Simulation summary

Q: What does r2SCAN meta-GGA give for Cu diffusion along the coincidence interface of Ru(0001) with N-terminated wurtzite AlN(000-1) (4:3 lattice match, 30° rotation, strains of 0.5% and 0.5% in AlN) (remark: this method missed its lab check; an idealized interface)?
A: The migration barrier of the pair of substitutional Cu and a vacancy on Ru sites (along [2-1-10]) is 2.23 eV and the migration barrier of the pair of substitutional Cu and a vacancy on Ru sites (along [01-10]) is 2.23 eV.

Task: estimate the r2SCAN meta-GGA result for Cu diffusion along the coincidence interface of Ru(0001) with O-terminated α-quartz SiO2(0001) (13:4 lattice match, 13.9° rotation, strains of -0.9% and -0.9% in SiO2) (remark: this method missed its lab check; an idealized interface).
Answer: migration barrier of the pair of substitutional Cu and a vacancy on Ru sites (along [2-1-10]) 2.40 eV, migration barrier of the pair of substitutional Cu and a vacancy on Ru sites (along [01-10]) 2.40 eV, migration barrier of the Cu interstitial or interstitialcy (along [2-1-10]) 0.86 eV and migration barrier of the Cu interstitial or interstitialcy (along [01-10]) 0.86 eV